Computed values

At the HSE06 ΔSCF on r2SCAN+rVV10 geometries level, a surface O atom (bonded to 3 Hf, and to Ga of the adsorbate; 3.2 Å below the adsorbate-free surface's top heavy atom) beside intact adsorbed GaMe3 on amorphous HfO₂ bearing 6.7 fluorine atoms per square nanometer (θ = 0.84 nm⁻²) (remark: its lab check passed, but had no case like this; one small patch, and a learned potential made the glass; the surface is metastable, as it has a lower form) shows an O 1s core-level binding energy (CLBE, from the surface's pre-adsorption vacuum level, aligned to one measured peak) of 536.30 eV and an E_B(O 1s) − E_B(substrate O 1s) of 0.67 eV.